Simulation summary

With r²SCAN, we obtain for a Ga atom (bonded to 4 O; 3.43 Å from the defect) at interstitial H (charge -1; as a hydroxyl; nearest metals Ga at 2.4 Å, Ga at 2.5 Å, Ga at 2.5 Å, Ga at 2.7 Å and Ga at 2.8 Å) in amorphous In-Ga oxide (In:Ga = 1:5) (remark: such values missed their lab check; a learned potential made the glass; metals trap two of the electrons, and in HSE06 such forms are almost never as stable as charge +1; the sign means little, as η is near 1) a gallium-71 quadrupolar coupling C_Q of 7.5 MHz and a quadrupole asymmetry parameter η of 0.96.